DFT results

BaMgS2 (No. 63); r²SCAN+rVV10; nearest neighbours (Mg–S): 2.41 Å; nearest neighbours (Ba–S): 3.19 Å
S6TiV2 (No. 12); r²SCAN+rVV10; nearest neighbours (V–S): 2.32 Å; nearest neighbours (Ti–S): 2.39 Å
Ra2ScOsO6 (Fm-3m); r2SCAN meta-GGA; nearest neighbours (Os–O): 1.99 Å; nearest neighbours (Sc–O): 2.14 Å; nearest neighbours (Ra–O): 2.92 Å
HfPd6Pt (No. 123); r2SCAN meta-GGA; nearest neighbours (Hf–Pd): 2.78 Å; nearest neighbours (Pd–Pd): 2.78 Å; nearest neighbours (Pd–Pt): 2.78 Å
Pd6PtAl (P4/mmm); r2SCAN meta-GGA; nearest neighbours (Pd–Pd): 2.70 Å; nearest neighbours (Pd–Al): 2.73 Å; nearest neighbours (Pd–Pt): 2.75 Å
Ga4SnZn2 (No. 12); r2SCAN meta-GGA; nearest neighbours (Zn–Zn): 2.46 Å; nearest neighbours (Ga–Ga): 2.60 Å; nearest neighbours (Ga–Sn): 3.09 Å
Cu5Sc4Y (No. 123); r2SCAN meta-GGA; nearest neighbours (Sc–Cu): 2.76 Å; nearest neighbours (Y–Cu): 3.01 Å
Al6Cu6Sc (No. 71); r2SCAN meta-GGA; nearest neighbours (Cu–Cu): 2.48 Å; nearest neighbours (Cu–Al): 2.50 Å; nearest neighbours (Sc–Al): 2.90 Å
Au4Ca3In (No. 166); r2SCAN meta-GGA; nearest neighbours (Ca–Au): 3.00 Å; nearest neighbours (Au–In): 3.09 Å
C13H15NO5S (No. 2); r²SCAN+rVV10; nearest neighbours (C–H): 1.08 Å; nearest neighbours (C–O): 1.21 Å; nearest neighbours (C–C): 1.37 Å; nearest neighbours (C–N): 1.42 Å; nearest neighbours (O–S): 1.44 Å
AgAuSe (No. 9); r²SCAN+rVV10; nearest neighbours (Au–Se): 2.43 Å; nearest neighbours (Ag–Se): 2.56 Å
Al5LaPt (No. 123); r2SCAN meta-GGA; nearest neighbours (Pt–Al): 2.59 Å; nearest neighbours (Al–Al): 2.74 Å; nearest neighbours (La–Al): 3.09 Å